Sn₄As₃ (101̄1) [R3̄m, #166], slab thickness = 3.5 Å by PET-MAD-S 1.6 (machine-learned potential) => surface energy σ 0.5 J/m^2
GaAlNP [P3m1], (11-20) surface, 8.7 Å film by PET-MAD-S 1.6 (machine-learned potential) => surface energy σ 0.4 J/m^2